Calculated properties

## Mg-doped polar orthorhombic Hf0.5Zr0.5O2 (Pca2₁) with Mg on 3.12% of cation sites and charge-compensating vacancies on 1.56% of O sites, (111) epitaxial film, biaxial strain of -1%, alloy modelled by one Zr16Hf15MgO63 SQS, spatially uniform switching by oxygen transit through the metal planes, via Pbcm
HSE06 on r²SCAN+rVV10 geometries results
remark: not checked against measurements
polarization reversal barrier: 166.1 meV per formula unit

## Pca2_1 ZrO2:Ce (6.25% of cation sites) with the dopants placed in successive adjacent cation planes perpendicular to the polar phase's c axis, zero stress, Zr30Ce2O64 supercell, homogeneous switching with the polar and spacer layers exchanging roles
r²SCAN+rVV10 results
remark: not checked against measurements
polarization reversal barrier: 29.8 meV per formula unit
energy of the polarization-reversed state with respect to the starting state, for a fixed dopant arrangement: -0.8 meV per formula unit
spontaneous polarization Ps (half the switched charge along c): 50.8 μC cm⁻²

## polar Pca2₁ ZrO2 with cation-site fractions of 3.12% Sc and 3.12% Ta, σ = 0, Zr30ScTaO64 SQS (one configuration), homogeneous P reversal through P4_2/nmc
r²SCAN+rVV10 results
remark: not checked against measurements
polarization reversal barrier: 43.0 meV per formula unit
energy of the polarization-reversed state with respect to the starting state, for a fixed dopant arrangement: -0.2 meV per formula unit
spontaneous polarization Ps (half the switched charge along c): 53.7 μC cm⁻²

## Ca-doped polar orthorhombic HfO2 (Pca2₁) with Ca on 3.12% of cation sites and charge-compensating vacancies on 1.56% of O sites, Hf31CaO63 SQS (one configuration), (001) film strained biaxially by +2%, collective polarization reversal, o-t-o path
HSE06 on r²SCAN+rVV10 geometries results
remark: not checked against measurements; the tetragonal structure is no minimum here, so the path may pass by others
polarization reversal barrier: 57.9 meV per formula unit

## Ba-doped polar orthorhombic ZrO2 (Pca2₁) with Ba on 3.12% of cation sites and charge-compensating vacancies on 1.56% of O sites, (111) film, biaxial strain ε = -1%, one Zr31BaO63 quasirandom cell, lowest-lying unconstrained +P to −P path found, 32 f.u.
PBEsol results
remark: not checked against measurements
polarization reversal barrier: 31.8 meV per formula unit

## polar Pca2₁ HfO2 with cation-site fractions of 3.12% Sc and 3.12% Nb, cell relaxed to zero stress, single Hf30ScNbO64 SQS, lowest-energy polarization inversion path found with no imposed uniformity, 32 f.u.
r2SCAN results
remark: not checked against measurements
polarization reversal barrier: 61.9 meV per formula unit

## Mg-doped polar orthorhombic ZrO2 (Pca2₁) with Mg on 3.12% of cation sites and charge-compensating vacancies on 1.56% of O sites, (111) thin film, in-plane biaxial strain +1%, one Zr31MgO63 quasirandom supercell, homogeneous ferroelectric switching along the polar/spacer layer-exchange path
HSE06 on r²SCAN+rVV10 geometries results
remark: not checked against measurements
polarization reversal barrier: 36.3 meV per formula unit

## Y–Sc co-doped polar o-phase Hf0.5Zr0.5O2 (Pca2_1) with Y on 6.25% and Sc on 6.25% of cation sites, compensated by vacancies on 3.12% of O sites, stress-free boundary conditions, one quasirandom Hf14Zr14Y2Sc2O62 simulation cell, whole-cell polarization switching that swaps polar and spacer layers
PBEsol results
remark: not checked against measurements; the polar phase is strongly distorted
polarization reversal barrier: 40.4 meV per formula unit
energy of the polarization-reversed state with respect to the starting state, for a fixed dopant arrangement: 36.0 meV per formula unit
spontaneous polarization Ps (half the switched charge along c): 36.5 μC cm⁻²

## Ti-doped polar orthorhombic Hf0.5Zr0.5O2 (Pca2₁) with Ti on 6.25% of cation sites, (001) thin film, in-plane biaxial strain +2%, one Hf15Zr15Ti2O64 quasirandom supercell, homogeneous ferroelectric switching along the polar/spacer layer-exchange path
HSE06 on r²SCAN+rVV10 geometries results
remark: not checked against measurements; the path passes a structure below both polar states; may be too low, as this method's own top may lie elsewhere
polarization reversal barrier: 0.6 meV per formula unit

## Y–Ti co-doped polar o-phase HfO2 (Pca2_1) with Y on 6.25% and Ti on 3.12% of cation sites, compensated by vacancies on 1.56% of O sites, σ = 0, Hf29Y2TiO63 SQS (one configuration), homogeneous P reversal through P4_2/nmc
r²SCAN+rVV10 results
remark: not checked against measurements; the tetragonal structure is distorted
polarization reversal barrier: 49.7 meV per formula unit
energy of the polarization-reversed state with respect to the starting state, for a fixed dopant arrangement: 1.8 meV per formula unit
spontaneous polarization Ps (half the switched charge along c): 49.1 μC cm⁻²

## Lu-doped wurtzite AlN with Lu on 33.3% of cation sites, (0001) film, biaxial strain ε = 0%, one Al32Lu16N48 quasirandom cell, lowest-lying unconstrained +P to −P path found, 48 f.u.
LDA results
remark: not checked against measurements
polarization reversal barrier: 53.2 meV per formula unit

## La–Ga co-doped polar o-phase Hf0.5Zr0.5O2 (Pca2_1) with La on 3.12% and Ga on 3.12% of cation sites, compensated by vacancies on 1.56% of O sites, σ = 0, Hf15Zr15LaGaO63 SQS (one configuration), homogeneous P reversal through P4_2/nmc
HSE06 on r²SCAN+rVV10 geometries results
remark: not checked against measurements; the tetragonal structure is distorted
polarization reversal barrier: 39.7 meV per formula unit

## ZrO2 (polar orthorhombic, No. 29) doped with Nb on 12.5% of cation sites and N on 6.25% of anion sites, σ = 0, Zr28Nb4O60N4 SQS (one configuration), homogeneous P reversal through P4_2/nmc
r2SCAN results
remark: not checked against measurements; the tetragonal structure is distorted
polarization reversal barrier: 37.3 meV per formula unit
energy of the polarization-reversed state with respect to the starting state, for a fixed dopant arrangement: -0.2 meV per formula unit
spontaneous polarization Ps (half the switched charge along c): 52.0 μC cm⁻²

## La–Si co-doped polar o-phase ZrO2 (Pca2_1) with La on 6.25% and Si on 3.12% of cation sites, compensated by vacancies on 1.56% of O sites, 0 GPa, one Zr29La2SiO63 quasirandom supercell, spatially uniform +P to −P switching, cross-plane oxygen motion through Pbcm
r²SCAN+rVV10 results
remark: not checked against measurements
polarization reversal barrier: 120.6 meV per formula unit
energy of the polarization-reversed state with respect to the starting state, for a fixed dopant arrangement: 25.2 meV per formula unit
spontaneous polarization Ps (half the switched charge along c): 73.6 μC cm⁻²

## wurtzite Al0.75Sc0.25N with hafnium substituted on 6.25% of cation sites and a compensating cation-vacancy concentration of 2.08% of cation sites, no applied stress, one quasirandom Al32Sc12Hf3N48 supercell, single-domain homogeneous reversal by way of the h-BN-type structure
r²SCAN+rVV10 results
remark: not checked against measurements
polarization reversal barrier: 84.8 meV per formula unit
energy of the polarization-reversed state with respect to the starting state, for a fixed dopant arrangement: 9.5 meV per formula unit
spontaneous polarization Ps (half the switched charge along c): 101.7 μC cm⁻²

## Pca2_1 HfO2:Ce (6.25% of cation sites) with the dopants placed in successive adjacent cation planes perpendicular to the polar phase's c axis, zero stress, Hf30Ce2O64 supercell, lowest-energy unconstrained polarization switching path found for 32 formula units
r2SCAN results
remark: not checked against measurements
polarization reversal barrier: 67.0 meV per formula unit

## Y-doped polar orthorhombic Hf0.5Zr0.5O2 (Pca2₁) with Y on 6.25% of cation sites and charge-compensating vacancies on 1.56% of O sites, (001) thin film, in-plane biaxial strain -3%, one Hf15Zr15Y2O63 quasirandom supercell, homogeneous ferroelectric switching along the polar/spacer layer-exchange path
PBEsol results
remark: not checked against measurements
polarization reversal barrier: 49.6 meV per formula unit
energy of the polarization-reversed state with respect to the starting state, for a fixed dopant arrangement: 25.6 meV per formula unit
spontaneous polarization Ps (half the switched charge along c): 57.2 μC cm⁻²

## Ga-doped polar orthorhombic Hf0.5Zr0.5O2 (Pca2₁) with Ga on 6.25% of cation sites and charge-compensating vacancies on 1.56% of O sites, Hf15Zr15Ga2O63 SQS (one configuration), (001) film strained biaxially by 0%, collective polarization reversal, o-t-o path
HSE06 on r²SCAN+rVV10 geometries results
remark: not checked against measurements
polarization reversal barrier: 41.0 meV per formula unit

## Y-doped polar orthorhombic ZrO2 (Pca2₁) with Y on 6.25% of cation sites and charge-compensating vacancies on 1.56% of O sites, cell relaxed to zero stress, single Zr30Y2O63 SQS, lowest-energy polarization inversion path found with no imposed uniformity, 32 f.u.
HSE06 on r²SCAN+rVV10 geometries results
remark: not checked against measurements
polarization reversal barrier: 27.3 meV per formula unit

## ZrO2 (polar orthorhombic, No. 29) doped with Al on 3.12% of cation sites and F on 1.56% of anion sites, σ = 0, Zr31AlO63F SQS (one configuration), homogeneous P reversal through P4_2/nmc
r2SCAN results
remark: not checked against measurements
polarization reversal barrier: 36.4 meV per formula unit
energy of the polarization-reversed state with respect to the starting state, for a fixed dopant arrangement: 10.7 meV per formula unit
spontaneous polarization Ps (half the switched charge along c): 46.9 μC cm⁻²

## polar orthorhombic (Pca21) Hf0.5Zr0.5O2 with Al on 12.5% of the cation sites, Ce on 6.25% of the cation sites and compensating vacancies on 3.12% of the O sites, stress-free, one quasi-random Hf13Zr13Al4Ce2O62 cell, lowest unconstrained path found for polarization reversal in 32 formula units
LDA results
remark: not checked against measurements
polarization reversal barrier: 56.8 meV per formula unit

## Y-doped wurtzite Al0.67Sc0.33N with Y on 2.08% of cation sites, cell relaxed to zero stress, single Al31Sc16YN48 SQS, lowest-energy polarization inversion path found with no imposed uniformity, 48 f.u.
r²SCAN+rVV10 results
remark: not checked against measurements
polarization reversal barrier: 64.6 meV per formula unit

## wurtzite ZnO with Mg on 66.7% of the cation sites, (0001) film at +1% biaxial strain, one quasi-random Mg32Zn16O48 cell, uniform polarization reversal through the layered hexagonal structure
r²SCAN+rVV10 results
remark: not checked against measurements
polarization reversal barrier: 78.5 meV per formula unit
energy of the polarization-reversed state with respect to the starting state, for a fixed dopant arrangement: -0.2 meV per formula unit

## Pca21-phase ZrO2 with Ta on 12.5% and vacancies on 3.12% of the cation sites, the vacancies compensating the dopant charge, σ = 0, Zr27Ta4O64 SQS (one configuration), homogeneous P reversal through P4_2/nmc
PBEsol results
remark: not checked against measurements
polarization reversal barrier: 42.4 meV per formula unit
energy of the polarization-reversed state with respect to the starting state, for a fixed dopant arrangement: 8.4 meV per formula unit
spontaneous polarization Ps (half the switched charge along c): 55.8 μC cm⁻²

## Sn-doped polar orthorhombic Hf0.5Zr0.5O2 (Pca2₁) with Sn on 12.5% of cation sites, 0 GPa, one Hf14Zr14Sn4O64 quasirandom supercell, spatially uniform +P to −P switching, cross-plane oxygen motion through Pbcm
r²SCAN+rVV10 results
remark: not checked against measurements
polarization reversal barrier: 147.0 meV per formula unit
energy of the polarization-reversed state with respect to the starting state, for a fixed dopant arrangement: 0.9 meV per formula unit
spontaneous polarization Ps (half the switched charge along c): 71.0 μC cm⁻²

## polar orthorhombic (Pca21) ZrO2 with Ce on 12.5% of the cation sites, with the dopants filling adjacent cation planes in turn, normal to the polar phase's a axis, stress-free, Zr28Ce4O64 cell, uniform polarization reversal through the tetragonal structure
r2SCAN results
remark: not checked against measurements
polarization reversal barrier: 24.9 meV per formula unit
energy of the polarization-reversed state with respect to the starting state, for a fixed dopant arrangement: -0.1 meV per formula unit
spontaneous polarization Ps (half the switched charge along c): 47.6 μC cm⁻²

## Ca-doped polar orthorhombic Hf0.5Zr0.5O2 (Pca2₁) with Ca on 3.12% of cation sites and charge-compensating vacancies on 1.56% of O sites, Zr16Hf15CaO63 SQS (one configuration), (111) film strained biaxially by 0%, collective polarization reversal, o-t-o path
r²SCAN+rVV10 results
remark: not checked against measurements
polarization reversal barrier: 49.5 meV per formula unit
energy of the polarization-reversed state with respect to the starting state, for a fixed dopant arrangement: 17.5 meV per formula unit
spontaneous polarization Ps (half the switched charge along c): 48.8 μC cm⁻²
out-of-plane spontaneous polarization: 28.4 μC cm⁻²

## polar orthorhombic Hf0.5Zr0.5O2 containing Ge on 3.12% of cation sites and uncompensated V_O on 1.56% of O sites, stress-free boundary conditions, one quasirandom Zr16Hf15GeO63 simulation cell, whole-cell polarization switching that swaps polar and spacer layers
r²SCAN+rVV10 results
remark: not checked against measurements; another path to the same state is lower
polarization reversal barrier: 101.0 meV per formula unit

## polar orthorhombic (Pca21) Hf0.5Zr0.5O2, (001) film at -1% biaxial strain, one quasi-random Hf16Zr16O64 cell, uniform polarization reversal with the polar and spacer layers swapping roles
r2SCAN results
remark: not checked against measurements
polarization reversal barrier: 64.3 meV per formula unit
spontaneous polarization Ps (half the switched charge along c): 55.5 μC cm⁻²

## polar orthorhombic (Pca21) HfO2 with Ba on 3.12% of the cation sites and compensating vacancies on 1.56% of the O sites, (001) film at -1% biaxial strain, one quasi-random Hf31BaO63 cell, uniform polarization reversal with the polar and spacer layers swapping roles
LDA results
remark: not checked against measurements
polarization reversal barrier: 89.0 meV per formula unit
energy of the polarization-reversed state with respect to the starting state, for a fixed dopant arrangement: 35.8 meV per formula unit
spontaneous polarization Ps (half the switched charge along c): 55.0 μC cm⁻²

## wurtzite AlN co-doped with Mg (12.5% of cation sites) and Zr (12.5% of cation sites), cell relaxed to zero stress, single Al36Mg6Zr6N48 SQS, lowest-energy polarization inversion path found with no imposed uniformity, 48 f.u.
r2SCAN results
remark: not checked against measurements
polarization reversal barrier: 62.7 meV per formula unit

## Ti-doped polar orthorhombic HfO2 (Pca2₁) with Ti on 6.25% of cation sites, (001) film, biaxial strain ε = -3%, one Hf30Ti2O64 quasirandom cell, lowest-lying unconstrained +P to −P path found, 32 f.u.
r2SCAN results
remark: not checked against measurements; the path passes a structure below both polar states
polarization reversal barrier: 27.4 meV per formula unit